Simulation summary

a wurtzite ZnO(0001) capacitor with shorted MoSi$_2$(110) electrodes (8 cation planes thick, tetragonal MoSi2 strained to fit the film, abrupt single-domain model, at the interface that the polarization points toward) was studied in r²SCAN+rVV10 (remark: not checked against measurements; the electrode is strained by up to 5.6%), where its number of contacts from film Zn to electrode Si, normalized by interface area equals 9.5 per nm², its shortest Zn(film)–Si(electrode) distance equals 2.60 Å, its mean separation of film Zn and electrode Si atoms in contact across the interface equals 2.70 Å, its number of contacts from film Zn to electrode Mo, normalized by interface area equals 11.1 per nm², its shortest Zn(film)–Mo(electrode) distance equals 2.69 Å and its mean separation of film Zn and electrode Mo atoms in contact across the interface equals 2.96 Å.